DFT results

formula  symmetry  system  method  remark  result
hexagonal BPt3  P6_322, hexagonal  -  PET-OMAD-S (machine-learned potential)  -  G_VRH 22.14 GPa; aggregate Young's modulus Y (VRH) 64.45 GPa; C11 275.6 GPa; C12 256.0 GPa; C13 217.5 GPa; C33 255.5 GPa
rhombohedral ordered AlP0.8Sb0.2  R3m, rhombohedral  -  DFT-r2SCAN  -  V/N 22.1 Å³ per atom
LaCoAl5  P4/mmm  at 6 GPa  optB88-vdW  -  lowest q = 0 optical phonon frequency ν_opt (minus sign if imaginary) 119.0 1/cm
cubic AlN  F-43m, cubic  -0.5% uniaxial strain along [111]  PBEsol+D3(BJ)  -  strain energy E_s 0.375 meV per atom; applied uniaxial stress (σ > 0 for tension) -2.097 GPa
orthorhombic Hg2MgTe3  Cmc2_1, orthorhombic  -  DFT-r2SCAN  -  direction-averaged hole mass m_h (harmonic mean) 0.195 m_e
orthorhombic AlGa2PdPt2Ti3  Amm2, orthorhombic  -  DFT (LDA)  doubtful: the average over energy may be far from the value at the Fermi level itself, and can even change the other way  near-Fermi-level density of states (DOS, window half-width ≈ 0.2 eV) 0.649 states/eV per atom
trigonal C5Nb2Si2Zr  P3m1, trigonal  -  r2SCAN+D3(BJ)-ATM  -  near-Fermi-level density of states (DOS, window half-width ≈ 0.2 eV) 0.323 states/eV per atom
rhombohedral Al5As5Ga2Sb2  R3m, rhombohedral  -  DFT-r2SCAN  -  lattice parameter a 4.107 Å; c-axis lattice parameter 70.47 Å; density 4.318 g/cm^3; mean nearest-neighbour (NN) spacing 2.489 Å
trigonal Al5As2InP4  P3m1, trigonal  on the lattice of InAl5P4Sb2  PET-MAD-S 1.6 (machine-learned potential)  -  lowest q = 0 optical phonon frequency ν_opt (minus sign if imaginary) 42.69 1/cm
YSc5N6  P-3m1  -  DFT-HSE06  -  theoretical energy gap 0.87 eV
rhombohedral B2CaHfO6  R-3c, rhombohedral  -2.4% biaxial strain in the (0001) plane  DFT-PBEsol  -  strain energy E_s 10.31 meV per atom; avg. in-plane stress (+ = tension) -6.179 GPa
Ag4SnIn  P4/mmm  -  r2SCAN+SOC  -  theoretical energy gap 0.00 eV